Within r2SCAN+rVV10, the reaction C=C + HCl → C(Cl)-CH of one molecule with one C=C bond in hydrogenated amorphous carbon (a-C:H) with 36% H (modelled as C96H54) (at one 1.32 Å bond picked as typical, with the attacked C bonded to 3 C, and the double bond's other C to 3 C at angles of 116° and 126° to the bond, with the molecule beside it, before it reacts) (remark: the glass is a bond-switching model) is found to have a distance from the attacked C to the double bond's other C of 1.32 Å, a distance from the molecule-derived Cl to the attacked C site of 3.98 angstrom, a r(Cl_mol···H_transferred) of 1.31 angstrom and a distance from the double bond's other C to the transferred H of 2.83 Å.